Relaxed structures from a DFT study of interstitial O near the interface of monoclinic HfO2(001) on amorphous SiO2

They can include metastable forms and reference structures, such as a clean host or a free molecule. Learned potentials proposed many of the starting structures, and made any amorphous part.

A periodic cell (Hf50O179Si39, charge -2), relaxed in r2SCAN:
268
Lattice="11.4649 0 0 0.1224 11.5557 0 0 0 26.6217" pbc="T T T"
O 10.521 1.82 0.132
O 0.555 4.064 0.076
O 2.891 8.627 0.1
O 7.951 8.82 0.111
O 3.467 11.298 0.087
O 1.166 6.72 0.189
O 6.2 4.146 0.29
O 2.796 2.273 0.526
O 9.671 5.29 0.524
O 0.607 9.299 0.545
O 7.48 0.219 0.647
Hf 5.696 11.4 0.731
O 5.452 6.984 0.793
Hf 3.537 6.762 1.005
Hf 10.011 9.008 1.006
Hf 7.797 4.469 1.249
Hf 0.804 2.206 1.263
Hf 9.154 0.761 1.438
Hf 4.774 3.19 1.401
Hf 0.155 5.56 1.608
Hf 2.434 10.087 1.574
O 3.629 4.861 1.735
Hf 6.843 7.96 1.685
O 1.219 0.295 1.798
O 8.347 2.666 1.802
O 5.879 9.701 1.874
O 10.648 7.33 1.986
O 5.512 1.43 2.345
O 10.168 10.663 2.416
O 7.777 6.145 2.455
O 0.959 3.744 2.574
O 3.322 8.346 2.56
O 8.636 8.652 2.717
O 10.848 1.722 2.768
O 6.331 4.005 2.812
O 1.735 6.257 2.785
O 3.913 10.973 2.751
O 10.379 5.097 3.245
O 8.188 0.553 3.3
O 3.638 2.869 3.271
O 1.326 9.748 3.341
O 5.942 7.584 3.512
Hf 0.283 0.016 3.737
Hf 7.19 2.289 3.704
Hf 2.645 4.592 3.732
Hf 9.513 6.951 3.719
Hf 4.875 9.349 3.748
Hf 4.012 1.048 4.05
Hf 1.789 7.895 4.138
Hf 8.706 10.286 4.124
Hf 10.928 3.311 4.215
Hf 6.347 5.675 4.183
O 1.997 0.861 4.396
O 4.351 5.412 4.438
O 6.68 10.052 4.429
O 8.897 3.039 4.497
O 11.237 7.561 4.529
O 5.917 1.312 5.015
O 8.254 5.925 5.112
O 3.683 8.245 5.127
O 10.598 10.528 5.067
O 1.372 3.614 5.15
O 4.391 10.727 5.326
O 11.198 1.464 5.367
O 6.637 3.785 5.372
O 2.088 6.049 5.383
O 8.966 8.383 5.358
O 8.315 11.27 5.933
O 3.677 1.971 5.98
O 10.531 4.362 5.974
O 1.4 8.737 5.986
O 5.979 6.559 6.056
Hf 6.302 10.98 6.3
Hf 8.517 4.044 6.357
Hf 3.939 6.359 6.375
Hf 10.866 8.608 6.361
Hf 1.717 1.645 6.462
Hf 9.96 0.408 6.742
Hf 3.107 9.633 6.694
O 1.8 11.183 6.718
Hf 5.377 2.778 6.75
Hf 0.808 5.045 6.808
Hf 7.714 7.354 6.792
O 8.953 2.212 7.106
O 4.326 4.52 7.09
O 6.71 9.128 7.062
O 11.293 6.818 7.212
O 6.203 1.036 7.626
O 4.027 7.939 7.728
O 10.89 10.237 7.68
O 1.672 3.386 7.77
O 8.594 5.655 7.762
O 4.74 10.512 7.904
O 0.042 1.288 7.982
O 7.059 3.65 7.967
O 2.451 5.939 8.023
O 9.357 8.186 8.012
O 2.608 1.001 8.44
O 8.823 0.082 8.511
O 2.102 9.34 8.521
O 11.16 4.699 8.634
O 4.567 2.611 8.677
O 6.701 7.063 8.663
Hf 7.876 1.853 8.904
Hf 5.668 8.835 8.921
Hf 1.233 11.153 8.876
Hf 3.344 4.218 8.996
Hf 10.239 6.505 9.056
Hf 4.432 0.627 9.241
Hf 9.413 9.839 9.341
Hf 0.198 2.88 9.4
Hf 7.112 5.226 9.418
Hf 2.503 7.566 9.446
O 7.412 9.528 9.69
O 5.1 5.038 9.792
O 9.636 2.437 9.867
O 0.525 7.126 9.889
O 6.532 0.868 10.207
O 11.293 10.196 10.197
O 4.422 7.772 10.324
O 2.063 3.192 10.384
O 8.97 5.406 10.409
O 7.32 3.324 10.502
O 5.17 10.244 10.479
O 2.787 11.173 10.461
O 0.522 1.066 10.578
O 2.818 5.64 10.608
O 9.702 7.939 10.7
O 4.219 1.589 11.058
O 2.059 8.8 11.14
O 8.973 10.975 11.093
O 11.259 3.9 11.264
O 6.726 6.171 11.495
Hf 9.203 3.63 11.567
Hf 4.715 6.045 11.564
Hf 7.043 10.466 11.563
Hf 2.289 1.247 11.69
Hf 6.087 2.189 11.728
Hf 0.108 8.264 11.692
Hf 3.719 9.776 11.817
Hf 10.745 11.538 11.773
Hf 1.556 4.641 12.035
O 4.99 3.917 12.341
Hf 8.421 7.051 12.346
O 7.615 8.796 12.367
O 1.422 6.861 12.565
O 10.98 9.854 12.703
O 7.207 0.673 12.764
O 9.646 1.655 12.776
O 2.537 2.984 12.928
O 3.929 7.912 12.894
O 7.589 3.066 12.991
O 5.481 10.46 13.016
O 3.344 11.467 12.978
O 0.721 0.603 13.125
O 9.351 4.916 13.097
O 3.363 5.519 13.206
O 10.469 7.068 13.163
Si 4.053 3.216 13.491
Si 2.736 6.989 13.504
O 4.803 1.726 13.573
Si 8.22 1.684 13.569
O 0.48 4.779 13.681
Si 10.583 5.578 13.924
Si 4.707 0.004 14.062
O 1.592 9.768 14.231
O 8.045 6.923 14.341
Si 0.854 11.242 14.452
O 4.04 3.756 14.976
O 2.309 7.379 15.03
O 10.821 11.007 15.08
O 5.949 0.302 15.173
O 8.15 1.599 15.189
O 4.006 10.76 15.254
O 10.385 5.4 15.534
Si 1.542 8.723 15.491
O 8.88 9.145 15.538
O 1.595 0.36 15.669
Si 8.171 7.674 15.734
O 11.432 8.536 15.8
Si 10.321 9.725 15.951
Si 6.781 1.303 16.069
Si 2.881 10.982 16.347
O 5.996 2.703 16.416
Si 4.619 3.551 16.447
O 6.708 7.824 16.395
O 2.255 9.513 16.727
O 4.81 5.062 16.974
O 8.988 6.932 16.963
Si 10.206 5.881 17.054
O 3.449 2.813 17.287
O 7.149 0.671 17.527
O 10.283 10.195 17.486
O 0.092 6.603 17.591
O 3.301 0.176 17.669
O 4.507 7.655 17.653
Si 6.013 8.273 17.759
O 6.206 9.858 17.866
Si 4.139 6.109 17.999
O 2.552 5.942 18.108
O 9.958 4.704 18.195
Si 3.013 1.643 18.293
O 1.442 1.739 18.649
Si 6.979 11.061 18.615
Si 1.15 6.358 18.773
Si 10.032 10.539 19.024
O 6.598 7.669 19.169
O 8.424 10.656 19.271
O 10.695 0.349 19.378
O 4.821 5.732 19.416
O 3.942 1.801 19.6
O 1.308 7.696 19.649
Si 10.649 4.373 19.653
O 0.601 5.159 19.711
Si 0.323 1.461 19.788
O 5.937 11.46 19.79
O 10.932 2.816 19.94
O 10.703 9.374 19.946
Si 6.084 6.459 20.104
O 7.316 5.45 20.324
O 1.781 10.126 20.418
Si 0.698 8.911 20.495
Si 4.782 0.845 20.592
O 9.745 4.862 20.906
O 1.123 1.002 21.147
O 3.639 0.034 21.455
O 5.771 1.768 21.46
Si 8.284 5.014 21.545
Si 2.163 11.255 21.531
O 5.505 6.881 21.57
O 5.208 4.238 22.011
O 7.722 3.587 22.134
O 0.559 8.48 22.056
Si 6.211 3.014 22.362
Si 5.039 5.735 22.622
O 8.272 6.186 22.686
O 1.718 10.627 22.983
O 3.544 5.863 23.149
Si 0.759 9.348 23.409
O 6.045 2.45 23.877
O 6.01 5.824 23.911
O 10.783 9.825 23.935
Si 7.403 6.607 24.012
O 7.118 8.17 24.26
O 10.13 0.7 24.352
O 11.251 2.969 24.442
O 1.726 4.651 24.375
O 8.291 10.404 24.506
O 3.532 1.424 24.595
Si 3.226 5.172 24.596
O 1.353 8.44 24.604
O 10.738 5.49 24.764
Si 9.817 10.758 24.818
Si 4.814 2.417 24.909
O 4.162 3.885 24.928
Si 0.35 4.342 25.093
Si 11.109 1.594 25.234
O 8.18 6.028 25.309
Si 7.279 9.414 25.315
O 1.141 1.029 25.667
O 3.454 6.212 25.745
O 5.952 10.206 25.724
Si 9.721 6.22 25.787
Si 2.772 1.071 25.992
O 10.164 7.734 25.991
Si 1.39 8.212 26.208
O 5.239 1.82 26.367
O 10 10.745 26.428

A periodic cell (Hf50O179Si39), relaxed in r2SCAN:
268
Lattice="11.4649 0 0 0.1224 11.5557 0 0 0 26.6217" pbc="T T T"
O 0.532 4.08 0.041
O 10.494 1.836 0.087
O 2.88 8.629 0.079
O 7.939 8.849 0.118
O 3.454 11.32 0.073
O 1.162 6.727 0.187
O 6.123 4.16 0.293
O 2.771 2.296 0.489
O 9.648 5.288 0.546
O 0.582 9.315 0.45
O 7.442 0.27 0.593
Hf 5.673 11.406 0.675
O 5.464 7.005 0.766
Hf 3.55 6.776 0.952
Hf 10.005 9.02 0.964
Hf 0.778 2.236 1.211
Hf 7.734 4.5 1.227
Hf 9.112 0.797 1.379
Hf 4.706 3.185 1.375
Hf 2.405 10.09 1.527
Hf 0.131 5.588 1.578
O 3.594 4.893 1.746
Hf 6.825 7.996 1.685
O 1.202 0.323 1.764
O 8.303 2.702 1.79
O 5.856 9.737 1.888
O 10.628 7.355 1.997
O 5.461 1.444 2.353
O 10.11 10.7 2.372
O 0.905 3.778 2.532
O 7.755 6.166 2.466
O 3.298 8.355 2.566
O 10.814 1.737 2.732
O 8.617 8.67 2.727
O 6.286 4.027 2.814
O 1.681 6.296 2.813
O 3.843 10.958 2.782
O 1.183 9.697 3.144
O 3.521 2.838 3.219
O 8.122 0.565 3.26
O 10.356 5.137 3.265
O 5.893 7.586 3.502
Hf 0.33 11.536 3.626
Hf 7.129 2.3 3.677
Hf 2.611 4.612 3.696
Hf 9.5 6.978 3.714
Hf 4.833 9.354 3.753
Hf 3.966 1.049 4.028
Hf 10.851 3.337 4.15
Hf 1.777 7.934 4.119
Hf 8.652 10.318 4.074
Hf 6.317 5.689 4.172
O 1.932 0.731 4.428
O 8.841 3.036 4.494
O 4.324 5.391 4.461
O 6.652 10.03 4.458
O 11.234 7.646 4.553
O 5.862 1.319 5.029
O 10.501 10.562 5.02
O 1.293 3.599 5.087
O 8.223 5.922 5.121
O 3.647 8.258 5.162
O 11.148 1.451 5.333
O 6.59 3.783 5.385
O 2.067 5.988 5.374
O 8.938 8.37 5.386
O 4.391 10.732 5.362
O 1.397 9.558 5.621
O 3.59 2.071 5.884
O 8.274 11.309 5.921
O 10.489 4.323 5.975
O 5.946 6.587 6.058
Hf 1.592 1.73 6.285
Hf 8.469 4.045 6.348
O 1.468 8.274 6.349
Hf 6.296 10.962 6.3
Hf 3.905 6.363 6.366
Hf 10.797 8.608 6.367
Hf 9.908 0.412 6.699
Hf 5.308 2.752 6.716
Hf 0.757 5.036 6.776
Hf 7.685 7.332 6.793
Hf 3.18 9.688 6.809
O 8.956 2.22 7.125
O 4.359 4.543 7.141
O 6.714 9.118 7.107
O 2.241 11.52 7.134
O 11.156 6.756 7.178
O 10.921 10.266 7.629
O 6.202 1.049 7.66
O 1.653 3.349 7.714
O 8.555 5.637 7.781
O 4.034 7.947 7.79
O 0.092 1.29 7.949
O 4.796 10.516 7.949
O 7.01 3.614 8.001
O 2.42 5.938 8.022
O 9.35 8.211 8.027
O 8.835 0.068 8.516
O 4.269 2.436 8.545
O 11.165 4.7 8.648
O 2.08 9.368 8.567
O 6.679 7.032 8.704
Hf 7.914 1.863 8.905
Hf 1.107 11.144 8.899
Hf 3.311 4.22 8.97
Hf 5.683 8.798 8.966
Hf 10.219 6.496 9.066
Hf 4.701 0.611 9.301
Hf 0.165 2.888 9.383
Hf 7.098 5.192 9.443
Hf 9.389 9.831 9.37
Hf 2.508 7.569 9.457
O 2.72 0.253 9.725
O 7.405 9.534 9.739
O 9.638 2.433 9.871
O 5.089 4.889 9.865
O 0.524 7.147 9.869
O 11.267 10.135 10.208
O 6.593 0.835 10.257
O 2.031 3.177 10.312
O 8.963 5.372 10.411
O 4.44 7.731 10.411
O 7.335 3.287 10.543
O 5.144 10.228 10.527
O 0.467 0.997 10.56
O 2.821 5.612 10.627
O 9.687 7.915 10.73
O 4.327 1.623 11.09
O 2.115 8.838 11.127
O 8.973 10.958 11.146
O 11.256 3.861 11.272
O 6.714 6.109 11.532
Hf 2.32 1.208 11.559
Hf 9.219 3.619 11.601
Hf 4.71 5.919 11.633
Hf 7.064 10.456 11.617
Hf 0.115 8.249 11.702
Hf 6.14 2.192 11.806
Hf 10.757 11.531 11.842
Hf 3.856 9.471 11.917
Hf 1.56 4.588 12.039
Hf 8.417 7.022 12.382
O 7.533 8.754 12.381
O 3.041 11.149 12.393
O 5.016 3.849 12.501
O 1.46 6.867 12.559
O 11.009 9.826 12.713
O 9.647 1.652 12.805
O 7.217 0.664 12.889
O 2.545 2.891 12.862
O 4.001 7.721 13.022
O 7.615 3.069 13.062
O 9.36 4.93 13.101
O 5.47 10.498 13.102
O 0.704 0.66 13.154
O 10.49 7.066 13.171
O 3.289 5.396 13.27
O 4.779 1.586 13.629
Si 4.006 3.095 13.556
Si 2.707 6.886 13.591
Si 8.258 1.7 13.658
O 0.485 4.777 13.668
Si 10.595 5.581 13.946
Si 5.035 0.034 14.258
O 1.598 9.823 14.274
O 8.087 6.928 14.365
Si 0.841 11.294 14.474
O 10.789 11.046 15.048
O 3.891 3.53 15.062
O 2.271 7.394 15.069
O 3.938 11.005 15.105
O 8.212 1.669 15.282
O 6.147 0.236 15.401
O 10.41 5.391 15.547
Si 1.587 8.792 15.54
O 8.937 9.146 15.531
O 1.535 0.411 15.724
Si 8.232 7.683 15.764
O 11.496 8.651 15.941
Si 10.332 9.797 15.991
Si 6.897 1.381 16.242
Si 2.903 11.105 16.325
O 6.005 2.736 16.428
O 6.771 7.85 16.415
Si 4.613 3.582 16.492
O 2.42 9.585 16.699
O 4.798 5.156 16.788
O 9.061 6.945 16.98
Si 10.27 5.88 17.08
O 3.536 2.961 17.514
O 10.215 10.355 17.487
O 3.421 0.306 17.589
O 0.184 6.58 17.563
O 7.211 0.787 17.712
O 4.58 7.713 17.662
Si 6.091 8.321 17.785
Si 4.22 6.149 17.936
O 6.325 9.909 17.861
O 2.642 5.977 18.126
O 10.018 4.726 18.235
Si 3.083 1.687 18.38
O 1.506 1.707 18.697
Si 7.034 11.084 18.72
Si 1.228 6.378 18.773
Si 10.064 10.594 19.063
O 6.667 7.71 19.188
O 4.998 5.67 19.27
O 8.469 10.687 19.382
O 10.74 0.382 19.455
O 1.376 7.737 19.617
O 3.982 1.741 19.704
Si 10.721 4.404 19.696
O 0.667 5.203 19.731
Si 0.386 1.48 19.851
O 10.765 9.38 19.884
O 5.943 11.38 19.873
O 11.023 2.851 19.979
Si 6.162 6.449 20.066
O 7.409 5.477 20.339
O 1.823 10.155 20.445
Si 0.746 8.933 20.475
Si 4.825 0.791 20.693
O 9.816 4.876 20.956
O 1.185 1.024 21.21
O 5.853 1.716 21.515
O 5.486 6.838 21.498
O 3.682 0.005 21.569
Si 8.345 5.021 21.576
Si 2.198 11.257 21.59
O 5.23 4.202 21.972
O 0.556 8.489 22.027
O 7.759 3.597 22.152
Si 6.255 3.009 22.372
Si 5.037 5.703 22.565
O 8.305 6.18 22.734
O 1.713 10.615 23.021
O 3.542 5.836 23.096
Si 0.751 9.327 23.396
O 6.06 2.49 23.903
O 5.994 5.809 23.867
Si 7.383 6.583 24.024
O 10.781 9.796 23.953
O 10.124 0.691 24.312
O 1.687 4.715 24.346
O 7.106 8.146 24.279
O 11.254 2.971 24.399
O 8.276 10.394 24.485
O 3.528 1.424 24.568
Si 3.206 5.182 24.551
O 1.351 8.38 24.563
O 10.673 5.474 24.755
Si 9.804 10.755 24.79
Si 4.799 2.432 24.89
O 4.113 3.883 24.916
Si 0.322 4.354 25.054
Si 11.094 1.598 25.189
Si 7.271 9.407 25.3
O 8.116 5.998 25.357
O 1.124 1.044 25.65
O 3.454 6.219 25.708
O 5.936 10.192 25.713
Si 9.672 6.197 25.791
Si 2.756 1.085 25.958
O 10.119 7.71 25.997
Si 1.384 8.205 26.165
O 5.205 1.828 26.36
O 9.963 10.768 26.408

A periodic cell (Hf50O179Si39, charge +2), relaxed in r2SCAN:
268
Lattice="11.4649 0 0 0.1224 11.5557 0 0 0 26.6217" pbc="T T T"
O 0.527 4.07 0.033
O 10.481 1.84 0.086
O 2.89 8.635 0.087
O 7.933 8.853 0.119
O 3.44 11.311 0.113
O 1.184 6.723 0.197
O 6.107 4.153 0.288
O 2.776 2.278 0.53
O 9.644 5.293 0.548
O 0.597 9.298 0.507
O 7.454 0.257 0.608
Hf 5.687 11.405 0.631
O 5.498 6.99 0.743
Hf 3.583 6.773 0.882
Hf 9.998 9.019 0.957
Hf 0.767 2.224 1.202
Hf 7.723 4.511 1.207
Hf 9.122 0.805 1.377
Hf 4.704 3.179 1.363
Hf 0.116 5.575 1.54
Hf 2.396 10.089 1.542
O 3.581 4.9 1.734
Hf 6.822 8.012 1.676
O 1.162 0.289 1.776
O 8.289 2.711 1.787
O 5.806 9.736 1.883
O 10.652 7.367 2.022
O 5.452 1.441 2.365
O 10.126 10.71 2.401
O 0.903 3.776 2.529
O 7.749 6.178 2.464
O 3.278 8.332 2.57
O 10.801 1.754 2.73
O 8.619 8.679 2.716
O 6.281 4.04 2.808
O 1.646 6.27 2.815
O 3.797 10.951 2.846
O 10.331 5.134 3.236
O 8.132 0.582 3.27
O 3.576 2.876 3.26
O 1.22 9.706 3.288
O 5.877 7.589 3.502
Hf 0.202 0.005 3.644
Hf 2.625 4.615 3.65
Hf 7.124 2.31 3.664
Hf 9.495 6.975 3.695
Hf 4.831 9.355 3.743
Hf 3.973 1.055 4.027
Hf 10.826 3.368 4.124
Hf 1.762 7.868 4.05
Hf 8.659 10.331 4.054
Hf 6.317 5.688 4.155
O 1.916 0.937 4.345
O 6.657 10.053 4.434
O 8.841 3.052 4.494
O 4.296 5.414 4.459
O 11.219 7.612 4.62
O 5.863 1.33 5.042
O 1.306 3.655 5.099
O 8.208 5.924 5.116
O 10.512 10.524 5.053
O 3.577 8.259 5.184
O 11.128 1.47 5.327
O 6.587 3.789 5.383
O 2.024 6.125 5.414
O 8.87 8.378 5.37
O 4.424 10.707 5.391
O 1.636 10.465 5.591
O 8.296 11.313 5.918
O 3.579 1.957 5.976
O 10.497 4.39 5.957
O 1.296 9.123 6.004
O 5.927 6.571 6.054
Hf 1.559 1.902 6.217
Hf 8.472 4.059 6.344
Hf 6.331 10.963 6.292
Hf 3.911 6.304 6.367
Hf 10.648 8.638 6.367
Hf 9.905 0.435 6.715
Hf 5.334 2.732 6.723
Hf 0.739 5.125 6.802
Hf 7.646 7.314 6.797
Hf 3.363 9.556 6.831
O 2.003 11.271 6.808
O 8.989 2.24 7.137
O 4.332 4.496 7.11
O 6.686 9.111 7.104
O 11.319 6.931 7.246
O 6.216 1.028 7.669
O 1.637 3.401 7.694
O 10.884 10.268 7.657
O 8.574 5.649 7.771
O 4.085 7.893 7.781
O 0.202 1.256 7.919
O 7.015 3.613 7.992
O 2.447 5.929 8.038
O 9.302 8.209 8.028
O 4.795 10.498 7.96
O 8.846 0.082 8.53
O 2.087 9.302 8.489
O 4.322 2.454 8.564
O 11.15 4.73 8.628
O 6.688 7.024 8.713
Hf 7.916 1.873 8.922
Hf 1.031 11.049 8.928
Hf 3.328 4.211 8.986
Hf 5.705 8.78 9.008
Hf 10.21 6.525 9.097
Hf 4.713 0.611 9.3
Hf 0.159 2.899 9.367
Hf 9.369 9.832 9.401
O 2.677 0.308 9.494
Hf 7.106 5.184 9.463
Hf 2.491 7.531 9.501
O 7.4 9.544 9.746
O 9.646 2.437 9.857
O 5.093 4.899 9.858
O 0.525 7.09 9.933
O 11.269 10.101 10.225
O 6.603 0.837 10.269
O 2.024 3.165 10.278
O 8.977 5.368 10.407
O 4.439 7.734 10.415
O 0.443 0.961 10.538
O 7.339 3.284 10.545
O 5.141 10.228 10.527
O 2.833 5.599 10.647
O 9.686 7.921 10.723
O 4.306 1.591 11.063
O 2.112 8.803 11.117
O 8.977 10.947 11.159
O 11.262 3.838 11.257
Hf 2.299 1.224 11.503
O 6.717 6.088 11.535
Hf 9.221 3.609 11.613
Hf 7.055 10.465 11.642
Hf 4.712 5.894 11.668
Hf 0.114 8.219 11.746
Hf 6.129 2.182 11.819
Hf 3.873 9.436 11.92
Hf 10.758 11.533 11.887
Hf 1.546 4.586 12.061
O 2.981 11.112 12.222
Hf 8.4 7.016 12.418
O 7.499 8.745 12.37
O 4.996 3.841 12.488
O 1.469 6.846 12.594
O 11.001 9.81 12.715
O 9.637 1.651 12.811
O 2.535 2.871 12.832
O 7.213 0.655 12.898
O 4.017 7.666 13.011
O 7.604 3.057 13.055
O 9.346 4.919 13.103
O 5.43 10.511 13.094
O 0.722 0.662 13.153
O 10.482 7.045 13.172
O 3.28 5.359 13.301
O 4.78 1.589 13.592
Si 3.983 3.091 13.559
Si 2.719 6.859 13.626
Si 8.249 1.697 13.677
O 0.459 4.752 13.666
Si 10.577 5.564 13.968
Si 5.029 0.051 14.265
O 1.613 9.839 14.269
O 8.086 6.927 14.373
Si 0.85 11.308 14.491
O 10.787 11.05 15.025
O 3.854 3.473 15.074
O 2.298 7.412 15.083
O 3.897 11.061 15.07
O 8.203 1.669 15.291
O 6.139 0.242 15.401
Si 1.608 8.813 15.549
O 8.955 9.14 15.512
O 10.398 5.382 15.56
O 1.517 0.427 15.748
Si 8.24 7.689 15.781
O 11.517 8.669 15.937
Si 10.34 9.804 15.99
Si 6.885 1.386 16.26
Si 2.906 11.139 16.336
O 5.995 2.744 16.415
O 6.775 7.859 16.407
Si 4.601 3.587 16.497
O 4.775 5.171 16.735
O 2.446 9.61 16.697
O 9.071 6.95 16.985
Si 10.275 5.879 17.101
O 10.216 10.364 17.48
O 3.453 0.341 17.577
O 3.549 2.991 17.553
O 0.197 6.574 17.558
O 7.194 0.791 17.723
O 4.587 7.714 17.657
Si 6.097 8.322 17.786
Si 4.229 6.148 17.919
O 6.334 9.909 17.857
O 2.653 5.98 18.128
O 10.019 4.729 18.251
Si 3.101 1.702 18.403
O 1.524 1.698 18.71
Si 7.035 11.078 18.73
Si 1.238 6.376 18.775
Si 10.071 10.596 19.063
O 5.037 5.642 19.225
O 6.687 7.698 19.177
O 8.476 10.691 19.379
O 10.753 0.38 19.453
O 1.38 7.735 19.617
O 4 1.735 19.725
Si 10.734 4.4 19.707
O 0.678 5.2 19.732
Si 0.395 1.476 19.859
O 10.771 9.378 19.877
O 5.941 11.356 19.883
O 11.035 2.848 19.983
Si 6.183 6.428 20.042
O 7.427 5.46 20.341
Si 0.748 8.93 20.475
O 1.827 10.15 20.457
Si 4.834 0.771 20.709
O 9.835 4.869 20.975
O 1.187 1.021 21.223
O 5.874 1.681 21.537
O 5.487 6.811 21.47
Si 8.359 5.004 21.578
Si 2.2 11.254 21.598
O 3.807 11.553 21.589
O 5.244 4.173 21.963
O 0.554 8.485 22.031
O 7.774 3.581 22.163
Si 6.273 2.986 22.369
Si 5.042 5.678 22.532
O 8.309 6.159 22.746
O 1.708 10.616 23.036
O 3.541 5.794 23.06
Si 0.752 9.325 23.393
O 6.061 2.486 23.913
O 5.977 5.804 23.857
Si 7.372 6.564 24.015
O 10.78 9.777 23.97
O 10.13 0.68 24.317
O 1.682 4.718 24.346
O 7.112 8.132 24.278
O 11.249 2.967 24.392
Si 3.21 5.165 24.516
O 8.279 10.396 24.497
O 3.525 1.401 24.59
O 1.345 8.388 24.582
O 10.668 5.475 24.758
Si 9.81 10.747 24.791
Si 4.796 2.42 24.883
O 4.093 3.864 24.937
Si 0.317 4.35 25.04
Si 11.089 1.6 25.184
Si 7.273 9.395 25.282
O 8.099 5.992 25.369
O 1.119 1.065 25.691
O 3.471 6.223 25.662
O 5.936 10.182 25.702
Si 9.657 6.193 25.782
Si 2.756 1.078 25.978
O 10.12 7.701 26.022
Si 1.39 8.206 26.174
O 5.203 1.814 26.364
O 9.973 10.762 26.42
